First-principles data

ωB97M-V//ωB97X-D3(BJ) run on gas-phase dissociative electron attachment e⁻ + MoCpCl2 → MoCl2 + Cp⁻ (remark: not checked against measurements) finished: thermochemical reaction threshold ΔE(0 K) = 2.01 eV
HSE06 hybrid DFT run on monoclinic HfO2, Au interstitial defect finished: nearest-neighbour Au–O distance, charge state +3 = 1.96 Å, nearest-neighbour Au–O distance, charge state +1 = 2.05 Å, nearest-neighbour Au–O distance, charge state -1 = 2.20 Å
HISS run on near-interfacial H_i defect in an a-HfO2/a-SiO2 stack, z = 5.5 Å into a-HfO2 (z = 0 at interface 2), nearest bonded atoms 1 O at q = +2 and 3 Hf at q = -1, εF = ε_VBM of a-HfO2, μ set by molecular H2 (remark: one site in one model; the H stays a proton, with its electrons on the stack's own atoms; not checked against measurements) finished: E^f (q = 0) = 1.75 eV
DFT (PBEsol) run on (227)[1-10] symmetric tilt CSL boundary (Σ = 57) in BCC Mo (remark: the same calculation in r2SCAN missed its lab check) finished: specific grain boundary energy = 2.158 J m⁻²
DFT (PBEsol) run on rutile-type TiO2 with 1 Si substituted for Ti per 8 formula units, (101) film coherently strained to IrO2, space group P-1, ideal rutile axes (remark: the same calculation in PBEsol on the r2SCAN+rVV10 structure missed its lab check) finished: electronic dielectric constant along a = 6.75, ε∞ along b = 6.56, high-frequency dielectric constant along c = 8.01
r²SCAN+rVV10 run on amorphous Si2N2O, reaction Si-O + HCl → Si-Cl + H-O of one molecule with one Si-O bond, at one 1.63 Å bond picked as typical, with the attacked Si bonded to 2 O and 2 N, and the leaving O to 2 Si at an angle of 135° to the bond (remark: this method missed its lab check on reaction energies; a learned potential made the glass; the molecule splits at another bond first) finished: product-state energy with the free molecule plus empty glass as the zero of energy (negative = more stable) = 1.48 eV
scalar-relativistic r²SCAN run on neon–germanium neutral-atom pair in isolation, putative electronic ground state finished: highest occupied molecular orbital energy at a separation of 1 Å = -4.00 eV, highest occupied molecular orbital energy at a separation of 1.1 Å = -3.96 eV, highest occupied molecular orbital energy at a separation of 1.2 Å = -3.97 eV, highest occupied molecular orbital energy at a separation of 1.3 Å = -4.01 eV, highest occupied molecular orbital energy at a separation of 1.4 Å = -4.06 eV, highest occupied molecular orbital energy at a separation of 1.5 Å = -4.11 eV
LAK run on K3Au5In (Imma), crystal structure from r2SCAN, cell edges a, c, b in order of increasing length finished: average Fermi velocity = 5.62 ×10⁵ m/s
r2SCAN meta-GGA run on H atom at the [1-210]-axis symmetric tilt grain boundary on the (10-11) plane of hcp Ru, Γ = 1/0.66 atoms/nm² (remark: this method missed its lab check) finished: lowest segregation energy, referenced to an interstitial site in bulk Ru (negative values favour segregation) = -0.06 eV
PBEsol ΔSCF on r²SCAN+rVV10 geometries run on bare β-Si3N4(0001), surface Si atom (bonded to H and 3 N; 0.2 Å below the adsorbate-free surface's top heavy atom; one of 2 alike) beside reacted SiH4 (split into SiH3 (on N and Si) and H (on Si)), coverage 0.67 per nm² (remark: its lab check passed, but had no case like this; the surface is metastable, as it has a lower form; other products may be lower) finished: silicon 2p3/2 ionisation energy referred to the adsorbate-free surface's vacuum level after calibration against a single measured line = 107.14 eV, Si 2p3/2 binding energy shift relative to the substrate peak = 0.41 eV
DFT (PBEsol) run on (2×1) phase of H-covered Si(001), band of the twist of GeH2 bonded to two Si (mixed with the wag of GeH2 bonded to two Si; one mode per cell) at the reacting site before the step H* + H* → H2(g) (with both atoms from the first of two neighbouring top atoms that aren't dimerised (SiH-H and GeH-H); each site atom also has an outer H), in-plane cell area of 2.4 nm² (remark: not checked against measurements; rough, from few k-points) finished: IIR per cell (in-plane, x + y) = 230 km/mol
B3LYP-D4/C-PCM run on aqueous reaction between HF and Si(CH2SiH3)2F-CH2SiH3 (a cluster analogue of SiC or SiCO) that breaks the Si–C linkage, extra explicit waters: 3, etchant: 1 M, mechanism: associative (remark: this method missed its lab check) finished: rise in G at 25 °C evaluated between the same two points as the ωB97M-V barrier = 184.5 kJ/mol
r²SCAN+rVV10 run on monoclinic (P21/c) ZrO2 with Ga on 12.5% of the cation sites and F on 6.25% of the anion sites, stress-free, one quasi-random Zr28Ga4O60F4 cell (remark: not checked against measurements) finished: mean optical dielectric constant = 4.65
HISS run on oxygen vacancy in 5:1:3 amorphous In-Ga-Zn oxide (In:Ga:Zn cation ratio), Fermi level at the conduction band edge, relative to ½O2 (remark: a learned potential made the glass; not checked against measurements) finished: σ(E_f) at the most stable site across samples, q = +2 = 0.19 eV, σ(E_f) at the most stable site across samples, q = 0 = 0.22 eV
r²SCAN+rVV10//rev-vdW-DF2 run on ring-C5 adsorbed on Ir(111), ring-C5: a ring of bare carbon atoms (remark: the same calculation in rev-vdW-DF2 missed its lab check) finished: formation energy relative to CH4(g) and H2(g) = 10.96 eV
HSE06 hybrid DFT run on an O vacancy near the interface of amorphous Al2O3 on amorphous InGa3Zn2O8, 1.9 Å into the amorphous Al2O3 from interface 2, total charge +2, reaction: H in the O vacancy + H on a nearby anion → the vacancy + H2 (remark: one path at one site in one model; not checked against measurements) finished: activation energy of the forward reaction = 1.11 eV, reverse barrier = 0.57 eV, reaction energy = 0.54 eV